Simulation summary

We ran r2SCAN ΔSCF on r2SCAN+rVV10 geometries on a surface Hf atom (bonded to 5 F and 2 O, and to Cl of the adsorbate; 1.0 Å below the adsorbate-free surface's top heavy atom) beside intact adsorbed TaCl5 on fluorinated (1̄11) surface of monoclinic HfO₂ with 18.3 F atoms per nm² (adsorbate coverage of 0.76 per nm²) (remark: its lab check passed, but had no case like this; the surface is metastable, as it has a lower form; partly dissociated, with a bond stretched by over 18%; its calibration, in a metal, may not carry over; a bond of the surface opens; less sure, as electrons probably drifted into a level that the hole pulls down; less sure for a transition metal in a compound) and found that its Hf 4f7/2 binding energy (referenced to the vacuum level of the adsorbate-free surface, calibrated to one measured line) is 25.73 eV.

We ran r2SCAN+rVV10 on the band of the O-H stretch of hydrogen-bonded OH bonded to Si (the lower in wavenumber of 2 such; one mode per cell) at the reacting site before the step In-O-H* + HfCl4 → In-O-HfCl3* + HCl (earlier: InMe3 binds at O-H and loses Me as CH4, then H2O replaces the grafted group's Me with OH, releasing CH4 (twice)) on OH-terminated α-cristobalite SiO₂(101) with 4.9 single Si-OH groups per nm² (lateral cell size 1.6 nm²) and found that its mean bond length ⟨r⟩ of the stretching bonds is 0.984 angstrom, its axial component of the bond's Cartesian interatomic force constant is 39.2 eV/Å² and its H···O hydrogen-bond length is 1.77 angstrom.